crystal & theory & remark & result \\
\hline
InGaP2 (110) covered by Zn & r2SCAN meta-GGA & - & specific interface energy γ_i 0.55 J/m^2 \\
FeNi3 (111) on RuGa2 (010) & r2SCAN+rVV10 & - & shortest interatomic distance across the interface 2.33 Å; dipole potential step across the interface 0.28 eV \\
Ag(001) on YOF(0001) (rhombohedral oxyfluoride structure) & r2SCAN+rVV10 & this method failed a lab check: a work of adhesion's change between two substrates & work of interfacial separation per unit area 0.45 J/m^2; adhesion work (no more than twice the surface energy of the metal) 0.45 J/m^2; Young contact angle θ_Y 131 deg \\
YMg (110) on Te (10-10) & r2SCAN+rVV10 & - & shortest interatomic distance across the interface 2.71 Å; dipole potential step across the interface -0.94 eV \\
HgF2 (100) on MnSe (100) & r2SCAN+rVV10 & - & interface separation energy 1.97 J/m^2; shortest interatomic distance across the interface 1.94 Å; dipole potential step across the interface 2.24 eV \\
I41/amd ThSiO4(100) on Fm-3m ZrO2(111) & r2SCAN+rVV10 with HSE06 band edges & - & band offset VBM(ThSiO4) − VBM(ZrO2) -0.18 eV; band offset CBM(ThSiO4) − CBM(ZrO2) 1.63 eV \\
AlGaN2 (000-1) covered by IrO2 & r2SCAN meta-GGA & - & specific interface energy γ_i -2.16 J/m^2 \\
YN (100) on AgAlTe2 (110) & r2SCAN+rVV10 & - & interface separation energy 0.67 J/m^2; shortest interatomic distance across the interface 1.85 Å; dipole potential step across the interface -1.85 eV \\
InAs (111)A on CaMg2As2 (0001) & r2SCAN+rVV10 & - & interface separation energy 1.14 J/m^2; shortest interatomic distance across the interface 2.66 Å; dipole potential step across the interface 0.60 eV \\
junction between Ca0.5Ba0.5HfO3 and KTaO3 (substrate: GdScO3(001)) & a dielectric-dependent hybrid + SOC & this method failed a lab check: barrier for electrons & band offset CBM(KTaO3) − CBM(Ba0.5Ca0.5HfO3) -1.979 eV \\
TiAl (101)/rhombohedral oxyfluoride-type YOF (0001) interface & r2SCAN+rVV10 & this method failed a lab check: a work of adhesion's change between two substrates & work of interfacial separation per unit area 0.54 J/m^2; adhesion work (no more than twice the surface energy of the metal) 0.54 J/m^2; Young contact angle θ_Y 137 deg \\
Ti2In5 on InAlAs2(001) & r2SCAN with HSE06 band edges & this method failed its lab check & n-type Schottky barrier height 0.46 eV; p-type Schottky barrier height 0.90 eV \\
Er (10-11) on Y2GeO5 (10-1) & r2SCAN+rVV10 & this method failed a lab check: work of separation & interface separation energy 2.69 J/m^2 \\
Ir (111)/fluorite-type BaF2 (110) interface & r2SCAN+rVV10 with HSE06 band edges & - & n-type Schottky barrier height 4.35 eV \\
Au5Sn on H-terminated diamond(110) & r2SCAN meta-GGA & - & specific interface energy γ_i -0.50 J/m^2 \\
Si (001) covered by Gd3Si5, with interfacial N & r2SCAN with HSE06 band edges & this method failed its lab check; 4f levels left out & n-type Schottky barrier height 0.40 eV; p-type Schottky barrier height 0.72 eV \\